{"compound": "Cu2Cr3TiS8", "space_group": "R-3m", "method": "HSE06", "computed band-gap energy [eV]": 0.0}
{"compound": "CrMn₂Pd₉", "space_group": "P4/mmm", "method": "r²SCAN", "E_f [eV per atom]": -0.3}
{"compound": "La₂Sb₅", "space_group": "P2₁/m", "method": "r2SCAN+rVV10", "5p orbital population per Sb atom (occupied states)": 3.3, "antimony 5p band centre (filled states only, Fermi level at zero) [eV]": -2.55}
{"compound": "MoB2O6", "space_group": "C2", "method": "HSE06", "computed Eg (direct) [eV]": 4.30, "computed band gap in the presence of spin-orbit coupling [eV]": 4.18}
{"compound": "SrMg5In2", "space_group": "Immm", "method": "r²SCAN", "bulk modulus B [GPa]": 37}
{"compound": "Y₃SBr₇", "space_group": "P3m1", "method": "r2SCAN+rVV10", "mean Bader basin volume V_Bader of Y [Å3]": 14.7, "mean Bader basin volume V_Bader of S [Å3]": 35.1, "mean Bader basin volume V_Bader of Br [Å3]": 39.2}
{"compound": "C20H14Cl6Hg3N4", "space_group": "P-1", "method": "HSE06", "computed band-gap energy [eV]": 2.5}
{"compound": "Hf2TiIn", "space_group": "P4/mmm", "method": "r²SCAN", "Hf 5d projected DOS at the Fermi level (states/eV per Hf atom)": 0.79, "Ti 3d projected DOS at the Fermi level (states/eV per Ti atom)": 0.82, "In 5s projected DOS at the Fermi level (states/eV per In atom)": 0.008, "In 5p projected DOS at the Fermi level (states/eV per In atom)": 0.16}
{"compound": "Mg₂Pd₅SnSi₂", "space_group": "P4/mbm", "method": "r²SCAN", "intraband plasma frequency [eV]": 3.83, "√⟨v_F²⟩ [×10⁵ m/s]": 5.46, "figure of merit ρ0λ [×10⁻¹⁶ Ω m²]": 19.7, "minimum plasma energy ħω_p [eV]": 3.41, "ħω_p (max) [eV]": 4.56, "ρ × λ (best axis) [×10⁻¹⁶ Ω m²]": 15.4}
{"compound": "CuC₃N₇H₄", "space_group": "P1̄", "method": "r2SCAN+rVV10", "hole density-of-states effective mass [m_e]": 4.5, "300 K effective density of valence-band states NV [per cm³]": 2.4e+20, "VB1–VB2 splitting in the spin channel of the VBM [eV]": 0.03}
{"compound": "Pt₅GaSb", "space_group": "P4/mmm", "method": "r²SCAN", "density of states at the Fermi level [per eV per atom]": 0.15}
{"compound": "Ba₃OsN₃", "space_group": "P6₃/m", "method": "r²SCAN", "largest spin magnetic moment in an atom-centered sphere [μB]": 0.50}